First-principles data

We ran PET-OMat-S (machine-learned potential) on FePbF₆ in Fm3̄m and found that its lowest zone-center optical phonon frequency (negative if imaginary) is -27.10 cm-1.
We ran PBEsol+D3(BJ) on Ag₃InGa₂O₆ in C2/m (remark: doubtful) and found that its directionally averaged hole effective mass (harmonic mean) is 0.717 m₀.
When CsKNa₃H₅ in Cm is calculated with DFT (PBEsol), the electron effective mass is 0.66 m₀.
As measured, Al2SiO5 (sillimanite) has a refractive index of 1.66 (at 589 nm, mean index). When Al2SiO5 in Cmcm is calculated with r2SCAN+D3(BJ), the average high-frequency dielectric constant is 2.942 and the static refractive index n(0) averaged over directions is 1.715.
We ran DFT-LDA on Mg₆Se₄TeS in Cm (remark: doubtful: it includes the strain energy of another functional's geometry) and found that its formation energy from the elements is -1.1 eV atom⁻¹.
We ran PET-MAD-S 1.6 (machine-learned potential) on In₂GaAlSb₃As in P1 (ε_biax = -1% in the (001) plane) and found that its lowest zone-center optical phonon frequency (negative if imaginary) is 50.54 cm-1.
We ran DFT (PBEsol) on NbPtAl₂ in P4/mmm (under uniaxial strain of -1.5% in the [001] direction) (remark: without LO-TO splitting) and found that its ω_max(Γ) is 343 cm-1.
When Ga2Al2As3Sb in Cmm2 (+2% uniaxial strain along [010]) is calculated with r2SCAN meta-GGA, the average volume per atom is 25 A^3/atom.
When Cu₂CrS₄ in P4̄2m is calculated with r2SCAN+rVV10, the formation energy from the elements is -0.5 eV atom⁻¹.
When RbZn₂BO₃Cl₂ in R32 (at a pressure of 1.5 GPa) is calculated with DFT (PBEsol) (remark: without LO-TO splitting), the ω_max(Γ) is 1264 cm-1.
When RbK₃N₄F₂ in Cm (at a pressure of 5 GPa) is calculated with PET-MAD-S 1.6 (machine-learned potential) (remark: without LO-TO splitting), the ω_max(Γ) is 1957 cm-1.
When Lu₂AsBi in R3̄m (ε_biax = +2.4% in the (0001) plane) is calculated with DFT (PBEsol), the average volume per atom is 26 A^3/atom.